Computed values

## CuInSi2O6 (R3), point defect Sb_Si (site 1 of 2), 1 out of 8
DFT (r2SCAN) results
lattice constant a: 4.891 Å
change in volume per atom: 5.018 %

## YCuZn (P-62m)
DFT (r2SCAN) results
lattice constant a: 7.120 Å
lattice constant c: 3.801 Å
density: 6.502 g/cm³
mean distance to the nearest neighbour: 2.708 Å
shortest distance between two atoms: 2.562 Å